Calculated properties

[PBEsol] Cu9LaSr2 (No. 12), neutral La_Sr defect, 36-atom simulation cell: average DOS within approximately ±0.4 eV of the Fermi level = 0.546 states/eV per atom
[HISS] InGa3BP5 (R3m), (11-20) surface, 7.6 Å film (remark: doubtful: it includes the strain energy of another functional's geometry): surface formation energy = 0.64 J m-2
[r2SCAN+D3(BJ)] Hf3ZrSe6Te2 (Cm): average layer spacing d_avg = 6.409 Å
[PBEsol] Pd4PtNb (No. 65): cell volume per atom = 15.0 Å³ per atom
[LDA] Ni4Ca3Si4 (No. 217), neutral Ni_Si defect, 33-site supercell, all Δμ = 0 relative to the elemental phases (remark: doubtful: it includes the strain energy of another functional's geometry): formation enthalpy = 1.85 eV
[HSE06] Ru2TiGe, (110)-oriented film, around 8 angstroms thick, outermost germanium swapped out for tin: calculated VBM–CBM gap = 0.00 eV
[r2SCAN] AgLaSeTe (No. 166), (11-20) slab, thickness t = 11.8 Å: conduction band minimum below the vacuum level = 2.84 eV
[TASK] HPbOI, sheet: calculated width of the largest electronic gap close to E_F = 4.191 eV, calculated gap between the highest occupied and lowest unoccupied levels = 4.191 eV
[PBEsol] dinickel germanide (No. 194), Mn_Ge defect, doped with 8.33% manganese: average DOS within approximately ±0.4 eV of the Fermi level = 0.588 states/eV per atom, spin polarisation in the vicinity of the Fermi level = 0.59 %, net spin magnetisation per cell = 4.629 μ_B, maximum local spin moment = 3.402 μ_B
[r2SCAN+rVV10] NiCuAl2 (R3m), (11-20) surface, 5.5 Å film: work function = 4.51 eV
[r2SCAN] CsLiMnTe2 (I-4m2), neutral Li interstitial, 45-atom cell, from the pure elements (remark: not the ground state): formation enthalpy = 0.54 eV
[PBEsol] Zn5NbHf4 (No. 123) (remark: without LO-TO splitting): maximum zone-center phonon frequency (no LO-TO splitting) = 216 cm^-1
[PET-OMAD-S+D3(BJ) (machine-learned potential)] SiC (P3m1), B substituting for C (site 5 of 5), 1 in 20: substitution energy = 2.04 eV
[MS1] V3B2 (No. 127), Pb_V defect (6-fold site), 1 of 18 replaced: average DOS within approximately ±0.4 eV of the Fermi level = 0.401 states/eV per atom
[r2SCAN] Sc8Se3S4 (No. 12), P_S defect (site 3 of 3), 1 of 8 replaced: substitution energy = 0.55 eV
[r2SCAN] In2ZnCu2S5 (No. 1): cell parameter a = 3.911 Å, cell length b = 5.475 Å, c lattice constant = 10.32 Å